Simulation summary

- Pt2SiGe in Pmc21, No. 26: DFT-PBEsol bulk modulus B 177 GPa
- Mg2LaHgP3 in P63/mmc, No. 194: CHGNet 0.3.0 (machine-learned potential) lowest ω_opt(Γ) (< 0 if imaginary) 20.96 cm⁻¹
- RbAlPH in P63mc, No. 186, biaxial ε_∥ = +3%, (0001) plane: SCAN cell volume per atom 23 Å^3/atom
- AlSBr in P3m1, No. 156: Hartree-Fock calculated smallest direct gap 11.60 eV
- In3Al3NP5 in P3m1, No. 156, ε_[1-100] = +0.5%, uniaxial: DFT-HSE06 calculated band gap 0.3 eV
- Ni3ZnAl2 in P4/mmm, No. 123: GAM cell volume per atom 12 Å^3/atom
- Pd6In3Hf2Ga in Cmmm, No. 65: DFT-HSE06 cell volume per atom 17 Å^3/atom
- CuNiO2 in C2/m, No. 12, biaxial ε_∥ = -0.5%, (001) plane: PET-OMat-S (machine-learned potential) lowest ω_opt(Γ) (< 0 if imaginary) 138.9 cm⁻¹